DFT results

crystal & symmetry & functional & remark & mixing enthalpy with respect to C2/m PdPt6 and C2/m PdFe6 [meV atom⁻¹] \\
\hline
monoclinic PtFe5Pd & Cm & SCAN+rVV10 & doubtful: it includes the strain energy of another functional's geometry & -133.0 \\